Simulation summary

amorphous La2Si2O7, reaction Si-O + HBr → Si-Br + H-O of one molecule with one Si-O bond, at one 1.66 Å bond picked for a low transition state, with the attacked Si bonded to 4 O, and the leaving O to 2 Si at an angle of 123° to the bond by r2SCAN+rVV10 (remark: not checked against measurements; a learned potential made the glass; other bonds change too; the search is unsure in glasses with a metal; the molecule is no longer intact at the start) -> ΔE(free molecule + empty glass → pre-reaction complex) 0.77 eV
vitreous MgSiO3, reaction Mg-O + NH3 → Mg-NH2 + H-O of one molecule with one Mg-O bond, at one 1.88 Å Mg–O bond chosen for a low-energy product, with the attacked Mg bonded to 4 O and the leaving O bonded to 1 Si and 2 Mg at 118° and 119° to the bond by r2SCAN+rVV10 (remark: not checked against measurements; a learned potential made the glass; other bonds change too; the search is unsure in glasses with a metal) -> ΔE(free molecule + empty glass → pre-reaction complex) -1.22 eV
H-containing amorphous SiOCN (11 at.% H, simulated as Si40O40N18C10H14), reaction Si-N + H2S → Si-SH + H-N of one molecule with one Si-N bond, at one Si–N bond (1.72 Å) chosen for its low-lying transition state, where the attacked Si has 1 O and 3 N neighbors and the leaving N has 1 H and 2 Si, at 116° and 116° to the bond by rev-vdW-DF2 on r2SCAN+rVV10 geometries (remark: not checked against measurements; the glass is a bond-switching model) -> ΔE(free molecule + empty glass → pre-reaction complex) -0.52 eV
vitreous WO3, reaction W-O + HF → W-F + H-O of one molecule with one W-O bond, representative 1.69 Å W–O bond, attacked W with 6 O neighbours, leaving O with 1 W neighbours by PBE0-D3(BJ) on r2SCAN+rVV10 geometries (remark: not checked against measurements; a learned potential made the glass; its cells are open ones, with large voids; the search is unsure in glasses with a metal) -> ΔE(free molecule + empty glass → pre-reaction complex) -0.37 eV